| Formula | System | Functional | Remark | Result |
|---|---|---|---|---|
| a free-standing (111) film of 8 cation layers cut from non-polar orthorhombic (Pbcn) HfO2 | indexed on a 4.9 × 5.7 × 5.2 Å cell, bare | one-shot HSE06 on r2SCAN+rVV10 orbitals and geometries | not checked against measurements; the k-mesh can miss a band edge | ionisation energy (mean of both faces) 7.79 eV; electron affinity χ (two-surface average) 2.05 eV; calculated electronic band gap (counting any surface states) 5.74 eV |
| m-ZrO2 (-111) slab in vacuum (P21/c, 5 cation layers) | 44 Å² surface cell with 4 O chemisorbed on each side of the slab in a peroxide configuration | r2SCAN+rVV10 | the same calculation in HSE06 missed its lab check; the k-mesh can miss a band edge | IE from the bulk valence band edge (two-face mean) 8.81 eV |
| a free-standing (111) film of 5 cation layers cut from polar orthorhombic (Pca21) Hf0.5Zr0.5O2 | polar axis c, Hf and Zr in alternate planes, with 2 H2O taken up on each face and 1 × (H⁺ taken off on the positive face and H⁺ added on the negative face) per 45 Å² cell | r2SCAN+rVV10 | not checked against measurements; sensitive to the arrangement of H; the k-mesh can miss a band edge | ionization energy at the positive polar face 6.26 eV; E_vac − E_VBM at the negative polar surface 6.32 eV; electron affinity (positive polarization face) 1.71 eV; electron affinity E_vac − EC on the side with negative bound polarization charge 1.77 eV; calculated electronic band gap (counting any surface states) 4.56 eV |